Simulation summary

crystal & case & theory & remark & result \\
\hline
amorphous SiO₂ with 4.1×10¹⁴ F atoms/cm² & etch step (*O)2SiF2 + Cl(g) → (*O)SiClF2 + *O• (Cl• breaking the Si-O back bond, from the Si side; once the site has reacted with 1 HF), 1.45 nm² cell, Si site starting with 1.56 and 1.57 Å bonds to F and 1.60 and 1.60 Å bonds to O & rev-vdW-DF2//r²SCAN+rVV10 & not checked against measurements; one patch of a glass that a learned potential made; one site of one small amorphous model; the surface is metastable, as it has a lower form; without the halogen atom's spin-orbit coupling & initial-state adsorption energy E_ads (negative values indicate binding) -0.26 eV; E(product) − E(separated reactants) 0.88 eV; best-site reaction energy, ΔEr, with the separated reactants as the zero of energy 0.91 eV \\
biaxially strained (−3.0%) clean Si(001)-(2×1) & reaction PH3(g) → PH2* + H* (dissociative adsorption) at the two atoms of one dimer (bare Si and bare Si), 2.22 nm² supercell & RPBE//r²SCAN+rVV10 & not checked against measurements & binding energy before reaction (negative if bound) -0.68 eV; energy of the product relative to the separated reactants -1.65 eV \\
clean Ge(001)-2×1 & reaction Si3H8(g) → Si2H5* + SiH3* (dissociative adsorption; the two halves go to facing atoms of two dimer rows) at whichever two nearby dimer atoms give the lowest path (bare Ge and bare Ge), 2.56 nm² cell & r²SCAN+rVV10 & not checked against measurements & binding energy before reaction (negative if bound) -0.68 eV; energy of the product relative to the separated reactants -1.64 eV; E(product, best site found) − E(separated reactants) -2.15 eV \\
β-Si₃N₄(0001) substrate with reactive-site densities of 6.0 NH₂/nm² and 6.0 NH/nm² & reaction N-H* + SiH3(NiPr2) → N-SiH3* + HNiPr2 (first ligand exchange), 1.50 nm² supercell & ωB97M-V//r²SCAN+rVV10 & not checked against measurements & binding energy before reaction (negative if bound) -0.60 eV; overall reaction energy, from separated reactants to separated products -0.43 eV; pre-desorption reaction energy, from separated reactants to adsorbed products -0.76 eV; energy needed to release the adsorbed product into the gas phase 0.33 eV \\
unmodified (101̄0) surface of B4-type (wurtzite) ZnO & ligand transfer O* + NbF5 → O-NbF4* + F*, which hands F to a top Zn atom (originally bonded to 3 O), 1.34 nm² supercell & RPBE//r²SCAN+rVV10 & not checked against measurements & initial-state adsorption energy E_ads (negative values indicate binding) -1.08 eV; E(product) − E(separated reactants) -0.95 eV \\
Si0.5Ge0.5(100), with OH on each dimer's Si and H on its Ge, on alternate sides of the row & reaction O-H* + HfCl4 → O-HfCl3* + HCl (first ligand exchange), 1.22 nm² cell & RPBE//r²SCAN+rVV10 & not checked against measurements; one random arrangement of the alloy & binding energy before reaction (negative if bound) 0.05 eV; overall reaction energy, from separated reactants to separated products 0.06 eV; pre-desorption reaction energy, from separated reactants to adsorbed products 0.09 eV; energy needed to release the adsorbed product into the gas phase -0.03 eV \\
otherwise H-covered 3C-SiC(001)-2×1 & reaction C2H2(g) → C2H2* (addition to dangling bonds; one C atom bonds to each site) at the two atoms of one dimer (bare Si and bare Si), 1.52 nm² supercell & r²SCAN+rVV10 & not checked against measurements; one of the step's bonds has already formed & binding energy before reaction (negative if bound) -1.42 eV \\
bare monoclinic ZrO2(-111) & etch step CF4(g) → CF3 (on 1 O) + F (on 1 Zr) (CF4 breaking its C-F bond), 1.33 nm² cell & r²SCAN+rVV10 & not checked against measurements & initial-state adsorption energy E_ads (negative values indicate binding) -0.38 eV; E(product) − E(separated reactants) -2.17 eV \\
amorphous InGaZnO₄ with 6.9 OH groups per square nanometer & reaction O-ZnEt* + H2O → O-Zn(OH)* + C2H6 (co-reactant's ligand exchange; following O-H* + ZnEt2 → O-ZnEt* + C2H6; the grafted Zn is bonded to two O of the surface), 1.16 nm² supercell & rev-vdW-DF2//r²SCAN+rVV10 & not checked against measurements; one patch of a glass that a learned potential made & binding energy before reaction (negative if bound) -0.84 eV; overall reaction energy, from separated reactants to separated products -0.14 eV; energy of the separated products relative to the separated reactants, at the best site found -0.80 eV; pre-desorption reaction energy, from separated reactants to adsorbed products -0.42 eV; energy needed to release the adsorbed product into the gas phase 0.28 eV \\
hydroxylated monoclinic HfO2(-111), with 2.3 terminal OH and 2.3 bridging OH per nm² & reaction O-H* + AlCl3 → O-AlCl2* + HCl (first ligand exchange), 1.31 nm² cell & rev-vdW-DF2//r²SCAN+rVV10 & not checked against measurements; other bonds change too & initial-state adsorption energy ΔE_ads (negative if energetically favourable) -3.04 eV; energy of the separated products relative to the separated reactants -1.79 eV \\
clean GaAs(111)B-2×2 & reaction Al(CH3)3(g) → Al(CH3)2* + CH3* (dissociative adsorption) at two atoms of one trimer (bare As and bare As), 1.66 nm² cell & rev-vdW-DF2//r²SCAN+rVV10 & not checked against measurements & binding energy before reaction (negative if bound) -0.54 eV; energy of the product relative to the separated reactants -0.70 eV \\